VTaCS2 [P3m1] by HSE06+D3(BJ) -> calculated energy band gap 0.00 eV
Tl2LiMnH6 [P-3m1], at 2 GPa by HSE12s (remark: doubtful) -> calculated energy band gap 1.03 eV
CdZn₆Se₇ [R3m] by mBJ -> calculated energy band gap 2.28 eV
Ag₃I₂ClBr₆ [C2/m] by DFT-HSE06 -> calculated energy band gap 1.28 eV
CdZn4S2Se3 [Imm2] by DFT-HSE06 -> calculated energy band gap 2.24 eV
ZrTi₂W [P4/mmm] by DFT (LDA) -> calculated energy band gap 0.00 eV
spinel CdIn₂O₄, pressurized to 8 GPa by DFT-HSE06 -> calculated energy band gap 2.76 eV
Nb3AlN2 [P63/mmc], -1% biaxial strain in the (0001) plane by DFT-HSE06 -> calculated energy band gap 0.00 eV
Pt3Al [Pm-3m], +2% biaxial strain in the (111) plane by DFT-HSE06 -> calculated energy band gap 0.00 eV
Mg₃VNi₄ [R3̄m], [112̄0] axis strained uniaxially by -1.6% by DFT-PBEsol -> calculated energy band gap 0.00 eV
BaLi₄Sb₂ [R3̄m] by DFT-HSE06 -> calculated energy band gap 1.03 eV
Li3NpO4 [Fmmm] by HSE06+SOC -> calculated energy band gap 2.56 eV
Pd2Cu13 [P-1], +3% biaxial strain in the (001) plane, other dimensions held by HISS -> calculated energy band gap 0.00 eV
γ-CuTi-type TiAg by DFT-HSE06 -> calculated energy band gap 0.00 eV
COTe [R3m] by rVV10 -> calculated energy band gap 2.42 eV
Mo₂Co₅Ir [Amm2] by DFT-HSE06 -> calculated energy band gap 0.00 eV